Computed values

Q: What does HSE06 ΔSCF on r2SCAN geometries give for a random atom in amorphous InGaZnO4 (defect-free) (remark: not checked against measurements; a learned potential made the glass)?
A: The In 3d ⟨ΔEb⟩ over 16 sites (zero at the mean In binding energy of the film without defects) is -0.02 eV, the In 3d core-level binding energy shift relative to the In average in the defect-free film (minimum over 16 sites) is -0.38 eV, the In 3d BE shift vs. the defect-free film's In mean (highest of 16 sites) is 0.61 eV, the site-to-site variation (1σ) in the In 3d core-level shift across 16 sites is 0.31 eV, the mean In 3d core-level binding-energy shift over the 10 sites bonded to 5 O (relative to the In mean in the defect-free film) is -0.06 eV and the mean In 3d core-level binding-energy shift over the 6 sites bonded to 6 O (relative to the In mean in the defect-free film) is 0.03 eV.

Task: estimate the PBEsol on HSE06 geometries result for the O_{i}–O_{N} center in beta-Si3N4 (charge 0, spin 1/2, on the N site with 3 Si at a mean 1.73 Å, about Cs symmetry, nucleus: Si with 1 O at 1.64 Å and 3 N at 1.71 to 1.73 Å, part of the defect, 1.64 Å from the atom with the most spin) (remark: the isotropic part lacks core polarization).
Answer: ²⁹Si isotropic hyperfine coupling constant 15.1 MHz and ²⁹Si anisotropic hyperfine parameter b (with A∥ = a + 2b) -0.57 MHz